Calculated properties

Cs2GeAs2 (space group Ibam) | vdW-DF-cx | formation enthalpy -0.47 eV atom⁻¹
F6MgRb4 (space group R-3c) | r2SCAN+rVV10 | average volume per atom 18.3 Å³ per atom
CoFeMg (space group Imma), (211) surface | r2SCAN meta-GGA | E_vac − EF 3.99 eV
S3Sb4Se3 (space group P2_1/m) | r2SCAN+rVV10 | K0 27 GPa
CsAcNb2O7 (space group P4/mmm) | r2SCAN meta-GGA | r2SCAN-calculated ε_inf 4.18
BiCu3O6 (space group Cmmm) | r2SCAN meta-GGA | average volume per atom 11.2 Å³ per atom
shirokshinite (F2KMg2NaO10Si4) | r2SCAN, of the electrons alone, at long wavelengths | birefringence magnitude 0.025 | refraction index 1.539
In2Te2Se (space group Cc) | r2SCAN+rVV10 | D_calc 5.52 g cm⁻³ | energy relative to competing phases 11 meV atom⁻¹ | E_coh per atom 3.09 eV atom⁻¹